DFT results

compound, system, theory, remark, result
"5-atom Ti cluster on the bare, p(2×2)-reconstructed Si(100) surface with buckled dimers", "lowest form found, unreacted with the surface", GGA-PBEsol, "the same calculation in r2SCAN+rVV10 missed its lab check; an atom lies within the surface; the intact adatom is only metastable; a larger cell may hold a lower, longer shape; rests on an intact structure that is metastable against reacting with the surface; the flat form isn't level", per-atom dissociation energy of the supported cluster into isolated adatoms -0.13 eV
a 5-atom Rh cluster on α-cristobalite SiO2(101) with 4.9 single silanols per nm², "lowest form found, unreacted with the surface", r²SCAN+rVV10, this method missed its lab check; may include a change of the surface itself; the intact adatom is only metastable; rests on an intact structure that is metastable against reacting with the surface, per-atom dissociation energy of the supported cluster into isolated adatoms 1.69 eV; energy cost of splitting off one atom as an isolated adatom 2.39 eV
In_3 on β-Si3N4(10-10) (4.5 NH2 nm⁻² and 4.5 NH nm⁻²), "lowest form found, unreacted with the surface", rev-vdW-DF2, the same calculation in r2SCAN+rVV10 missed its lab check; the flat form isn't level, per-atom dissociation energy of the supported cluster into isolated adatoms 0.62 eV; average energy per atom needed to remove all atoms of the cluster from the surface to vacuum as free atoms 1.41 eV